Within GFN1-xTB (tight binding), wurtzite InAs (space group P63mc) (+1% biaxial strain in the (0001) plane, other dimensions held) is found to have a strain energy Es of 2.044 meV/atom and a mean in-plane stress (negative in compression) of 1.148 GPa. Within LAK, TaWC2 (space group No. 166) (+3.6% uniaxial strain along [0001]) is found to have a density of states within about 0.2 eV of the Fermi energy of 0.358 states/eV per atom and an average Fermi velocity of 8.135 10⁵ m/s. PdNi3Ge4 (space group No. 11) was studied in MACE-MPA-0 (machine-learned potential), where its VRH shear modulus G equals 48.01 GPa and its Young's modulus (Voigt–Reuss–Hill average) equals 127.1 GPa. PtCuAl (space group No. 107) (at 9 GPa) was studied in PBEsol, where its density of states within about 0.2 eV of the Fermi energy equals 0.353 states/eV per atom and its average Fermi velocity equals 8.169 10⁵ m/s. TaRu2Al (space group No. 123) (+3.6% shear strain between [100] and [001]) was studied in PBE (remark: without LO-TO splitting), where its ω_max(Γ) equals 355 cm-1. L10 MnGa (space group P4/mmm) (at 9 GPa) was studied in PBE (remark: without LO-TO splitting), where its ω_max(Γ) equals 290 cm-1. Within PBE, CsCl-type caesium auride (+2.4% uniaxial strain along [001]) is found to have a ρ_calc of 6.476 g/cm3, a mean NN distance of 3.802 Å, a minimum distance from Au to its nearest neighbors of 3.802 Å, a first-shell Au bond distance (max.) of 3.802 Å and an average lateral strain of -0.564 %. Experiment gives unstrained CsAu (CsCl type, Pm-3m) a density of 7.065 g/cm³. Within r2SCAN, LaIr3Ge2 (space group No. 191) (-1.5% uniaxial strain along [1-100]) is found to have a lowest optical phonon frequency at Γ (imaginary shown as negative) of 49.45 cm-1. TiMo (space group No. 65) was studied in LDA, where its lowest optical phonon frequency at Γ (imaginary shown as negative) equals 182.6 cm-1. Within HSE06, antifluorite sodium monosulfide (space group No. 225) is found to have a computed minimum direct energy gap of 3.368 eV. ordered PdGe0.25Si0.75 (space group No. 146) was studied in PBE, where its atomic volume equals 15 Å³ per atom. Li2PtZn (space group No. 123) was studied in PBE, where its density of states within about 0.2 eV of the Fermi energy equals 0.364 states/eV per atom. Within PBEsol, greenockite (cadmium monosulfide) (remark: doubtful) is found to have a total (electronic + ionic) dielectric constant of 10. Experiment gives it a static permittivity of 8.9 (hexagonal, single crystal). Within PET-MAD-S 1.6 (machine-learned potential), fluorite-type cobalt disilicide (-0.8% biaxial strain in the (001) plane) (remark: without LO-TO splitting) is found to have an ω_max(Γ) of 321 cm-1. Within GW (G0W0 from PBE), SiC (space group P3m1) (+3% uniaxial strain along [0001]) is found to have a computed minimum direct energy gap of 3.767 eV. When unstrained SiC (cubic, F-43m) is measured, the smallest direct gap is 6.0 eV (300 K). NaLiHfMoO6 (space group No. 146) was studied in PBEsol, where its ρ_calc equals 5.806 g/cm3, its mean NN distance equals 1.974 Å, its lattice parameter along the a axis equals 5.389 Å, its unit-cell edge length c equals 13.66 Å and its average distance from the Hf site to its 3 nearest neighbors equals 1.984 Å. Ba2SnTiO6 (space group Amm2) (-0.5% biaxial strain in the (001) plane) was studied in PBEsol, where its lattice parameter along the a axis equals 8.008 Å, its b equals 5.752 Å, its unit-cell edge length c equals 5.824 Å, its ρ_calc equals 6.652 g/cm3, its mean NN distance equals 2.117 Å and its minimum distance from Ti to its nearest neighbors equals 1.853 Å. ordered Ta0.5Nb0.5 (space group No. 221) was studied in MACE-MPA-0 (machine-learned potential) (remark: without LO-TO splitting), where its ω_max(Γ) equals 182 cm-1. A sheet of Hf2TiS5Se was studied in SCAN, where its ionization energy equals 6.2 eV. Zn2SnGeN4 (space group No. 7) was studied in PBE, where its computed minimum direct energy gap equals 0.782 eV. Within optB88-vdW, IrCuAl6 (space group P-6m2) (at 6 GPa) is found to have a density of states within about 0.2 eV of the Fermi energy of 0.315 states/eV per atom. Within r2SCAN, Lu2GaP3 (space group P-6m2) is found to have a formation energy of -1.0 eV/atom. CuSnO3 (copper metastannate) (space group No. 155) was studied in SevenNet-l3i5 (machine-learned potential), where its lowest optical phonon frequency at Γ (imaginary shown as negative) equals 70.96 cm-1. Within PBE, KLi2AuO2 (space group No. 107) is found to have a bulk modulus B0 of 53 GPa.